| crystal | case | functional | remark | mean distance from Si to 2 C neighbours (for the defect's Si) [Å] | net spin moment [μB] |
|---|---|---|---|---|---|
| 4H-silicon carbide | Si_i, 4H, q = -2, C1 defect symmetry | DFT-r2SCAN | further local modes may be missing | 1.859 | 0 |